crystal & system & method & remark & Fermi level above the 4H-SiC VBM at which charge states +1 and -1 have equal formation energy [eV] & Fermi level above the 4H-SiC VBM at which charge states -1 and -2 have equal formation energy [eV] \\
\hline
substitutional hafnium on the silicon site in the vicinity of the polar-face 4H-SiC/SiO₂ interface & 2.5 Å into the amorphous SiO2 from interface 2, the C face, (000-1), of 4H-SiC against SiO2, at a site bonded to 1 C + 3 O & r²SCAN & one site in one model; includes a wider rearrangement of the stack; its rebonding leaves an atom further out short of a bond; the same calculation in HSE06 missed its lab check & 1.02 & 2.16 \\